compound, symmetry, system, functional, ⟨d(N–O)⟩ over 2 O neighbors of the defect N [Å], ⟨d(Al–O)⟩ over 3 O neighbors of the defect Al [Å], total spin moment m_spin [μ_B]
HfO2, Pca21, "Al on Hf's site next to N on O's site, charge +3, at a 3-fold site of O, C1 symmetry", r2SCAN, 1.350, 1.824, 1